First-principles data

bixbyite indium oxide in Ia-3, cubic, (Mg(In) + Zn(In)) complex, charge -1, spin 1/2, on the In site with 6 O at a mean 2.18 Å and the In site with 6 O at a mean 2.19 Å, about C1 symmetry, nucleus: In with 6 O at 2.13 to 2.25 Å, 4.8 Å from the atom with the most spin by PBEsol on HSE06 geometries (remark: this charge is never the stable one; the isotropic part lacks core polarization) => isotropic ¹¹⁵In hyperfine coupling a -37.6 MHz, axial ¹¹⁵In hyperfine coupling b (A∥ = a + 2b) 2.35 MHz